Simulation summary

compound  case  theory  remark  binding energy of the C 1s photoemission line (zero at the Fermi level, calibrated using one measured line) [eV]
bare RuAl(110)  C atom (bonded to 3 H and S) of intact adsorbed MeSH, coverage 1.00 per nm²  r²SCAN ΔSCF on r²SCAN+rVV10 geometries  its lab check passed, but had no case like this; at best metastable, as a reacted form is lower  285.01